Mg(0001)/WSi2(001)
functional: r2SCAN+rVV10
work per unit area to separate the interface into two free surfaces: 2.21 J/m²
minimum interfacial distance: 2.59 Å
ΔΦ (Mg relative to WSi2): -0.780 eV

cubic ZnS(110)/MgSe(100), lattice match 2
functional: r2SCAN+rVV10
work per unit area to separate the interface into two free surfaces: 0.272 J/m²
minimum interfacial distance: 2.60 Å
interface dipole barrier: 0.846 eV

LaSn3(110)/hexagonal BN(0001), lattice match 2
functional: r2SCAN+rVV10
remark: this method failed a lab check: work of separation
work per unit area to separate the interface into two free surfaces: 0.327 J/m²

Au(100)/Sn2S3(001)
functional: r2SCAN+rVV10
remark: this method failed a lab check: work of separation
work per unit area to separate the interface into two free surfaces: 0.732 J/m²

P63mc ZnO(0001)A on P63/mmc MoS2(0001)
functional: r2SCAN+rVV10
work per unit area to separate the interface into two free surfaces: 0.615 J/m²
minimum interfacial distance: 2.58 Å
interface dipole barrier: 0.298 eV

MgO(100)/TiO2(100) (P42/mnm)
functional: r2SCAN+rVV10
work per unit area to separate the interface into two free surfaces: 0.927 J/m²
minimum interfacial distance: 1.98 Å
interface dipole barrier: -2.56 eV

Ba4Ta2O9(0001)/InSe(0001) (P63/mmc)
functional: r2SCAN+rVV10
work per unit area to separate the interface into two free surfaces: 0.197 J/m²
minimum interfacial distance: 3.37 Å
interface dipole barrier: -0.765 eV

R-3m RbLaS2(0001) on I4/mmm BaO2(001), fit 3
functional: r2SCAN+rVV10
work per unit area to separate the interface into two free surfaces: 0.200 J/m²
minimum interfacial distance: 2.73 Å
interface dipole barrier: 0.00204 eV

CsCl(110)/BaZnO2(01-12)
functional: r2SCAN+rVV10
work per unit area to separate the interface into two free surfaces: 0.637 J/m²
minimum interfacial distance: 2.77 Å
interface dipole barrier: -0.661 eV

BaF2(111)/Bi2O2Se(103)
functional: r2SCAN+rVV10
work per unit area to separate the interface into two free surfaces: 0.574 J/m²
minimum interfacial distance: 2.42 Å
interface dipole barrier: -0.614 eV

RbCaF3(110)/SnF3(110), lattice match 2
functional: r2SCAN+rVV10
work per unit area to separate the interface into two free surfaces: 0.828 J/m²
minimum interfacial distance: 2.04 Å
interface dipole barrier: -0.706 eV

TaSi2(0001)/AuI(001)
functional: r2SCAN+rVV10
remark: this method failed a lab check: work of separation
work per unit area to separate the interface into two free surfaces: 0.637 J/m²

SrCO3(100)/SrAu2O4(110), lattice match 2
functional: r2SCAN+rVV10
work per unit area to separate the interface into two free surfaces: 1.11 J/m²
minimum interfacial distance: 2.03 Å
interface dipole barrier: -1.08 eV

SrS(100)/Mg2NF(001)
functional: r2SCAN+rVV10
work per unit area to separate the interface into two free surfaces: 0.985 J/m²
minimum interfacial distance: 2.69 Å
interface dipole barrier: -0.214 eV

ZnSiN2(100)/AlGaN2(010) [wurtzite (10-10)]
functional: r2SCAN+rVV10
work per unit area to separate the interface into two free surfaces: 4.17 J/m²
minimum interfacial distance: 1.78 Å
interface dipole barrier: 0.374 eV

CaWO4(001)/Y2MoO6(010)
functional: r2SCAN+rVV10
work per unit area to separate the interface into two free surfaces: 1.84 J/m²
minimum interfacial distance: 2.23 Å
interface dipole barrier: 0.0595 eV